DFT results

an extra Cl atom in amorphous W2N, in one cell, at the highest saddle of the easiest endless path, with nearby atoms W 2.40, W 2.47, W 2.49, N 2.57, W 2.57, N 2.62, N 2.66, W 2.71, W 2.95 Å away, without zero-point energy by DFT-r2SCAN (remark: not checked against measurements; the glass itself settled at a saddle, which makes this unsure; a most stable site has a host atom moved to another place, and a lower one may have been missed; for H in metallic glasses such barriers are mostly above the measured ones; a learned potential made the glass) -> activation energy of diffusion 3.65 eV